Calculated properties

At the ωB97M-V//ωB97X-D3(BJ) level, gaseous Ru(CO)3(CNMe) (name: tricarbonyl(methyl isocyanide)ruthenium) (remark: not checked against measurements; far from the other functionals) shows an adiabatic ionization energy of 6.34 eV. At the harmonic transition-state theory on rev-vdW-DF2 level, CHCHCHC(ads) → CHCHC(ads) + CH(ads) on Ru(10-11) (remark: this method missed its lab check on barriers) shows a log10 of the forward rate constant in s⁻¹ (200 °C) of 5.3, a log10 of the forward rate constant in s⁻¹ (300 °C) of 6.7, a log10 of the forward rate constant in s⁻¹ (400 °C) of 7.6 and a log10 of the backward rate constant in s⁻¹ (300 °C, per site at unit coverages) of 1.3. At the HISS level, self-trapped holes (a peroxide at charge +2) in amorphous In-Zn oxide (In:Zn = 1:1) (on atoms within a few Å of an O site at the top of the valence band, originally bonded to Zn at 1.95 Å, Zn at 1.97 Å, Zn at 2.16 Å, In at 2.17 Å) (remark: a learned potential made the glass; not checked against measurements, and a related check on crystals missed; one site in one model) shows a transition level below conduction band (+2/0) of 1.28 eV and a transition level above valence band (+2/0) of 1.48 eV. At the PBE0-D3(BJ)/SMD//B3LYP-D4 level, Ga(OH)2(H2O)–OGa(OH)2(H2O) + H2O (aqueous Ga–O cleavage assisted by NH3, Ga2O3 cluster model) (3 additional explicit water molecules, 1 M etchant, hydrolysis) (remark: this method missed its lab check; the metal has fewer neighbors than in many solids, so may react far more easily than its film; the metal may hold too few waters; ωB97M-V's barriers on metals are below measured ones; forms with a further bridge, which can be much lower, were left out) shows a Gibbs energy barrier at 25 °C (largest rise from the reactants or any minimum reached first) of 33.7 kJ/mol and a log10 of the Eyring rate per bond in s⁻¹ (25 °C, 1 mol/L of etchant) of 6.9.